Calculated properties

crystal  case  functional  remark  change in the ferromagnetic slab's spin moment on coating [μB per molecule]
bare (111)-oriented nickel surface  ordered monolayer of the sulfonic acid C12H26O3S (R-SO3H → RSO3* + ½ H2, R = dodecyl), 4.81 molecules/nm², 1 per cell  optB88-vdW on rev-vdW-DF2 geometries  not checked against measurements; uncertain by about 0.2 μB  0.2